Calculated properties

Task: estimate the derived from a calculation of effective masses (r2SCAN on HSE06+D3's structure, without spin-orbit coupling) result for Ga₃InTe₄ (R3m).
Answer: electron–hole directional contrast (r2SCAN) 7.8

Q: What does derived from a calculation of effective masses (r2SCAN on HSE06+D3's structure, without spin-orbit coupling) give for NaTaTe2 (P63/mmc)?
A: The electron–hole directional contrast (r2SCAN) is 16.8.

Task: estimate the derived from a calculation of effective masses (r2SCAN on HSE06+D3's structure, without spin-orbit coupling) result for GaInTe₂ (Pm).
Answer: electron–hole directional contrast (r2SCAN) 7.9